Calculated properties

- cubic rhodium aluminide in Pm-3m, freestanding NW (wire axis ∥ [100], D = 1.84 nm), 60 atoms per repeat, as Al30Rh30, 300 K, current along the wire: r²SCAN (remark: not checked against measurements) ballistic conductance 14.7 G₀, ballistic conductance per cross-sectional area 0.429 ×10¹⁵ S/m², ratio to the bulk's ballistic conductance per area 0.916, ratio to the bulk's conductivity (at the same constant relaxation time) 0.855
- cubic nickel monoaluminide in Pm-3m, freestanding NW (wire axis ∥ [100], D = 0.91 nm), 16 atoms per repeat, as Al8Ni8, 300 K, current along the wire: RPBE on rescaled r2SCAN geometries (remark: not checked against measurements; functionals differ widely on its moments) ballistic conductance 11.1 G₀, ballistic conductance per cross-sectional area 1.27 ×10¹⁵ S/m², ratio to the bulk's ballistic conductance per area 1.31, ratio to the bulk's conductivity (at the same constant relaxation time) 0.750